{"formula": "amorphous indium gallium zinc oxide with an atomic ratio of In:Ga:Zn = 10:1:1", "case": "O atom (bonded to 3 In and 1 Ga at 2.00 to 2.41 Å), undefected host, quenched structure no. 2", "xc": "r²SCAN", "remark": "such values missed their lab check; a learned potential made the glass", "C_Q(¹⁷O) [MHz]": 2.72, "quadrupolar asymmetry parameter η_Q": 0.79}
{"formula": "amorphous indium gallium zinc oxide with an atomic ratio of In:Ga:Zn = 3:1:2", "case": "O atom (bonded to 2 Ga and 1 Zn at 1.83 to 1.96 Å), undefected host, quenched structure no. 1", "xc": "r2SCAN with semicore states", "remark": "such values missed their lab check; a learned potential made the glass", "C_Q(¹⁷O) [MHz]": 5.36}
{"formula": "a-InGaZnO4 (cooling rate 270 K/ps)", "case": "O atom (bonded to 1 In, 1 Ga and 2 Zn; 2.70 Å from the defect) at an O vacancy holding one H (charge -1; as H on metal; the missing O was bonded to 2 In and 2 Zn; nearest metals Zn at 1.8 Å, In at 2.1 Å, Zn at 2.1 Å, In at 2.4 Å and Ga at 3.3 Å)", "xc": "LAK on r2SCAN geometries", "remark": "such values missed their lab check; a learned potential made the glass; it may ionize in a larger cell; metals trap two of the electrons, and in HSE06 such forms are almost never as stable as charge +1", "C_Q(¹⁷O) [MHz]": 4.36}
{"formula": "In-Ga-O in the amorphous phase (In:Ga at. ratio 1:5)", "case": "O atom (bonded to 1 In and 3 Ga at 1.91 to 2.33 Å), undefected host, quenched structure no. 1", "xc": "LAK on r2SCAN geometries", "remark": "such values missed their lab check; a learned potential made the glass", "C_Q(¹⁷O) [MHz]": -1.92}
{"formula": "amorphous In-Zn oxide (In:Zn = 2:1)", "case": "O atom (bonded to 2 In and 1 Zn; 3.58 Å from the defect) at an O vacancy holding one H (charge +1; as H on metal; the missing O was bonded to 3 In; nearest metals In at 1.8 Å, In at 2.1 Å, In at 3.5 Å, In at 3.6 Å and In at 3.6 Å)", "xc": "HSE06 on r2SCAN geometries", "remark": "such values missed their lab check; a learned potential made the glass; includes a lasting rearrangement of the glass", "C_Q(¹⁷O) [MHz]": 5.51}
{"formula": "amorphous indium gallium zinc oxide with an atomic ratio of In:Ga:Zn = 3:1:1", "case": "O atom (bonded to 3 In and 1 Zn; 3.47 Å from the defect) at interstitial H (charge -1; as a hydroxyl; nearest metals In at 2.7 Å, In at 2.8 Å, In at 2.9 Å, In at 3.0 Å and Zn at 3.1 Å)", "xc": "HSE06 on r2SCAN geometries", "remark": "such values missed their lab check; a learned potential made the glass; metals trap two of the electrons, and in HSE06 such forms are almost never as stable as charge +1; includes a lasting rearrangement of the glass", "C_Q(¹⁷O) [MHz]": 1.77}
{"formula": "amorphous indium gallium zinc oxide with an atomic ratio of In:Ga:Zn = 1:3:6", "case": "O atom (bonded to 1 Ga and 3 Zn; 3.28 Å from the defect) at interstitial H (charge -1; as a hydroxyl; nearest metals Zn at 2.4 Å, Zn at 2.5 Å, Ga at 2.8 Å, Ga at 2.9 Å and Zn at 2.9 Å)", "xc": "r²SCAN", "remark": "such values missed their lab check; a learned potential made the glass; it may ionize in a larger cell; metals trap two of the electrons, and in HSE06 such forms are almost never as stable as charge +1", "C_Q(¹⁷O) [MHz]": 2.51, "quadrupolar asymmetry parameter η_Q": 0.87}
{"formula": "amorphous indium gallium zinc oxide with an atomic ratio of In:Ga:Zn = 1:1:2", "case": "O atom (bonded to 2 In, 1 Ga and 1 Zn; 3.15 Å from the defect) at an O vacancy (charge +2; the missing O was bonded to 1 In, 1 Ga and 2 Zn; nearest metals Zn at 1.7 Å, In at 2.3 Å, Ga at 2.5 Å, Zn at 3.1 Å and Zn at 3.3 Å)", "xc": "HSE06 on r2SCAN geometries", "remark": "such values missed their lab check; a learned potential made the glass; includes a lasting rearrangement of the glass; the sign means little, as η is near 1", "C_Q(¹⁷O) [MHz]": -4.24}
{"formula": "In-Ga-O in the amorphous phase (In:Ga at. ratio 3:1)", "case": "O atom (bonded to 1 In and 2 Ga; 3.38 Å from the defect) at interstitial H (charge +1; as a hydroxyl; nearest metals In at 2.6 Å, In at 2.7 Å, In at 2.8 Å, Ga at 2.9 Å and In at 3.5 Å)", "xc": "LAK on r2SCAN geometries", "remark": "such values missed their lab check; a learned potential made the glass", "C_Q(¹⁷O) [MHz]": 4.92}
{"formula": "In-Ga-O in the amorphous phase (In:Ga at. ratio 1:1)", "case": "O atom (bonded to 1 In and 2 Ga at 1.86 to 2.18 Å), undefected host, quenched structure no. 3", "xc": "r2SCAN with semicore states", "remark": "such values missed their lab check; a learned potential made the glass", "C_Q(¹⁷O) [MHz]": 5.67}
{"formula": "amorphous indium gallium zinc oxide with an atomic ratio of In:Ga:Zn = 5:1:6", "case": "O atom (bonded to 4 In at 1.99 to 2.24 Å), undefected host, quenched structure no. 3", "xc": "r²SCAN", "remark": "such values missed their lab check; a learned potential made the glass", "C_Q(¹⁷O) [MHz]": -2.59, "quadrupolar asymmetry parameter η_Q": 0.48}
{"formula": "amorphous indium gallium zinc oxide with an atomic ratio of In:Ga:Zn = 5:1:3", "case": "O atom (bonded to 4 In; 3.08 Å from the defect) at interstitial H (charge -1; as a hydroxyl; nearest metals In at 2.5 Å, In at 2.6 Å, In at 2.6 Å, In at 2.7 Å and Zn at 3.4 Å)", "xc": "LAK on r2SCAN geometries", "remark": "such values missed their lab check; a learned potential made the glass; it may ionize in a larger cell; metals trap two of the electrons, and in HSE06 such forms are almost never as stable as charge +1; includes a lasting rearrangement of the glass", "C_Q(¹⁷O) [MHz]": 2.60}